First-principles data

At the HSE06 + spin-orbit coupling level, n-type carriers in Ag2HgGeSe3S (space group Cm) shows a thermopower S with 1e+18 carriers/cm³ at 900 K of -376 uV/K, a thermopower S with 1e+19 carriers/cm³ at 900 K of -201 uV/K and a thermopower S with 1e+20 carriers/cm³ at 900 K of -81 uV/K.